TeO2 [C2/c], Se substituting for Te, 1 in 8 by r²SCAN+rVV10 → unit-cell edge length a 7.217 Å, b 4.934 Å, c lattice constant 5.222 Å, ⟨dNN⟩ (dopant site, 4-fold coordination) 1.863 Å, relative change in mean atomic volume -0.630 %
Ir2HfSc [P4/mmm, No. 123], (110) slab, thickness t = 4.4 Å by PBEsol → E_surf 1.89 J/m^2
SrMgGe3 [Cmcm] by HSEsol → density of states within about 0.2 eV of the Fermi energy 0.274 states/eV per atom
Cd4P7Te [P1], far pair by rev-vdW-DF2 (remark: doubtful: it includes the strain energy of another functional's geometry) → binding energy Eb of the defect pair (negative for attraction) -0.506 eV
Y2Se3 [Fddd, No. 70], (001) slab, thickness t = 18.1 Å by PBEsol → IP 5.14 eV
BeSnSb2 [I-42d], (110) surface, 14.9 Å film by HSE06 → computed VBM–CBM gap 0.44 eV
BiAuTe [P2_13, No. 198], (001) slab, thickness t = 10.3 Å by HSE12s → computed VBM–CBM gap 0.30 eV
Rh8Cu [I4/mmm], (110) surface, 11.3 Å film by HSEsol → computed VBM–CBM gap 0.00 eV
Ta5B2Si [Fmmm, No. 69], In at the Si position, on 1 of 4 sublattice sites by HSE03 → density of states within about 0.4 eV of the Fermi energy 0.303 states/eV per atom
ordered Cd0.25Hg0.75S0.75Se0.25 [P1, No. 1] by Stillinger-Weber (force field) → average volume per atom 25.8 Å³/atom
Sr4Pt2Cd6AlGa7 [I-42m] by r²SCAN+SOC → density of states within about 0.4 eV of the Fermi energy 0.424 states/eV per atom
Pd4Mo4WV7 [I4mm, No. 107] by PET-MAD-S 1.6 (machine-learned potential) → formation energy per atom -0.20 eV per atom